Simulation summary

the second transition state in the aqueous cleavage of the Zr-O bond of Zr(OH)3-OZr(OH)3 (a cluster model of ZrO2) by HF with H3O⁺, 3 further explicit waters, etchant at 1 mol/L, its parts already together, a path on which the metal first binds the new group; at this point: 2 H transfers by ωB97M-V/SMD//B3LYP-D4 -> Wiberg bond order between the central Zr and the leaving O 0.85, IAO-derived charge of the zirconium center 1.77 e, intrinsic atomic orbital (IAO) charge of the departing oxygen -0.84 e